DFT results

| crystal | system | theory | remark | calculated HOMO–LUMO gap of the thin slab before reaction (including surface states) [eV] | pre-reaction HOMO level of the slab relative to E<sub>vac</sub> [eV] | vacuum-referenced LUMO level of the slab prior to the reaction [eV] | calculated final-state band gap E<sub>g</sub> of the thin slab (with surface states, without any gas-phase product) [eV] | energy of the slab's highest occupied state with respect to vacuum after reaction and desorption of any gaseous byproduct [eV] | E<sub>LUMO</sub> − E<sub>vac</sub> of the slab after reaction, with any gaseous byproduct removed [eV] |
|---|---|---|---|---|---|---|---|---|---|
| α-cristobalite SiO<sub>2</sub>(101) surface with 4.9 single silanol groups/nm² | reaction La-O-H* + SiCl4 → La-O-SiCl3* + HCl (next cycle's ligand exchange; following O-H* + LaCp3 → O-La(C5H5)2* + CpH and then O-La(C5H5)2* + H2O → O-La(C5H5)(OH)* + CpH and then O-La(C5H5)(OH)* + H2O → O-La(OH)2* + CpH; the grafted La is bonded to two O and two OH of the surface), cell area 1.63 nm² | HSE06-D3(BJ)//r²SCAN+rVV10 | the starting surface has a lower form | 6.73 | -7.96 | -1.23 | 6.76 | -8.34 | -1.58 |